Simulation summary

LAK on r2SCAN geometries predicts that a Zn atom (bonded to 4 O; 3.33 Å from the defect) at an O vacancy (charge +2; the missing O was bonded to 1 Ga and 2 Zn; nearest metals Zn at 1.9 Å, Zn at 2.0 Å, Ga at 2.2 Å, Zn at 3.3 Å and Ga at 3.5 Å) in a-InGaZnO4 at a low density of 5.24 g/cm³ (remark: such values missed their lab check; a learned potential made the glass) has a C_Q(⁶⁷Zn) of -19.3 MHz.